Crystal, Symmetry, System, Method, Result, measured
BeSe (beryllium selenide), #136, at T = 300 K, DFT-r2SCAN, κ_L ∥ a (within one 100 nm grain) 15 W m-1 K-1; b-axis κ_ph within one 100 nm crystallite 15 W m-1 K-1; κ_L ∥ c (within one 100 nm grain) 25 W m-1 K-1, -
rammelsbergite (nickel diarsenide), -, -, DFT-r2SCAN, formation energy per atom -0.28 eV per atom, -
crawfordite (Na3Sr(CO3)(PO4)), -, -, DFT-r2SCAN, electron Fröhlich coupling constant 4.41; electron-polaron binding energy E_b 197 meV; electron effective mass including polaronic renormalisation 1.7 mₑ; Frohlich coupling strength for holes 15.3; average energy of the polar longitudinal-optic modes 42 meV, -
Y2Ni2Ga, Immm, -, DFT-r2SCAN, phonon energy ħω below which 50% of the resistivity ρ(77 K) arises 14 meV, -
CmCl3, P63/m, -, DFT-r2SCAN, highest phonon frequency ω_max 263 cm⁻¹; arithmetic mean of the phonon frequencies 156 cm⁻¹; T_D derived from the average phonon frequency 299 K; max. phononic bandgap width 17 cm⁻¹; zero-point vibrational energy 29.0 meV/atom; mass-specific isochoric heat capacity at 298 K 0.267 J/(g K), -
Heusler Co2HfSn, -, -, DFT-PBEsol, majority-spin plasma energy 3.1 eV; density of states at the Fermi energy in the majority spin channel 0.20 per eV per atom; λ_ep for majority-spin carriers 0.20; spin-resolved λ_tr for the majority channel 0.23, -
pyrochlore praseodymium zirconate, -, at T = 300 K, DFT-r2SCAN, lattice heat conductivity 1.9 W m-1 K-1; κ_L (isotopically pure) 1.9 W m-1 K-1; lattice contribution to the thermal conductivity with 100 nm grains 1.5 W m-1 K-1; phononic thermal diffusivity 0.79 mm²/s; ρc_v 2.35 MJ/(m³ K); heat-capacity-weighted phonon–phonon linewidth in per cent of frequency 6.9, thermal conductivity = 1.5 W/(m K)
calcium zinc bismuth arsenide Ca2ZnBiAs, #11, at T = 300 K, r2SCAN+rVV10, frequency ω at which the normalized cumulative κ_L reaches 50% 29 cm⁻¹; frequency ω at which the normalized cumulative κ_L reaches 90% 95 cm⁻¹, -
CuAlGeTe4, #82, at T = 300 K, r2SCAN+rVV10, "κ_L,a 5.5 W m-1 K-1; κ_ph ∥ b 5.5 W m-1 K-1; κ_L,c 5.0 W m-1 K-1", -
ZnTi2O2(PO4)2, Fdd2, -, DFT-r2SCAN, calculated E_g of the non-polar reference phase 2.60 eV, -
CaPtP2O7, #74, -, DFT-r2SCAN, static ε_r 9.4, -
magnesium zinc nitride Mg2ZnN2, #139, -, DFT-r2SCAN, Mg RMS displacement per axis at 0 K 0.051 angstrom; Zn RMS displacement per axis at 0 K 0.043 angstrom; N RMS displacement per axis at 0 K 0.055 angstrom, -